When Sc2Zr3C5 in R-3m is calculated with r2SCAN, the density is 5.42 g/cm³, the energy above competing phases is 107 meV/atom, the cohesive energy is 7.05 eV/atom and the states at Fermi level is 0.43 per eV per atom.
When Co3Ga in P6_3/mmc is calculated with r2SCAN, the density is 8.99 g/cm³, the energy above competing phases is 82 meV/atom, the cohesive energy is 4.27 eV/atom and the states at Fermi level is 1.18 per eV per atom.
When Sb2SeS2 in R-3m is calculated with r2SCAN+rVV10, the density is 5.07 g/cm³, the energy above competing phases is 76 meV/atom and the cohesive energy is 3.12 eV/atom.
We ran r2SCAN on ordered BeGeAs0.5P1.5 in C2 and found that its density is 3.81 g/cm³, its energy above competing phases is 4 meV/atom and its cohesive energy is 3.86 eV/atom.
We ran HSE06+D3 on BiTi6S13Cl in P3 and found that its density is 3.90 g/cm³.
We ran r2SCAN on InCr2Ti3N4 in P63/mmc and found that its density is 6.35 g/cm³, its energy above competing phases is 39 meV/atom, its cohesive energy is 5.56 eV/atom and its states at Fermi level is 0.27 per eV per atom.
We ran r2SCAN on Th10Pt8Sn5 in I4/mcm and found that its density is 12.80 g/cm³, its energy above competing phases is 33 meV/atom, its cohesive energy is 6.38 eV/atom and its states at Fermi level is 0.54 per eV per atom.
When ThCu2As2 in Pnma is calculated with r2SCAN+rVV10, the density is 9.12 g/cm³, the energy above competing phases is -14 meV/atom, the cohesive energy is 4.91 eV/atom and the states at Fermi level is 0.09 per eV per atom.